Simulation summary

Task: estimate the the study of a defect (r2SCAN, against HSE06's band edges) result for fluorine substituting for oxygen in orthorhombic inverse perovskite Ca3GeO (No. 62).
Answer: mid-gap defect formation energy in the most favourable chemical-potential limit 0.65 eV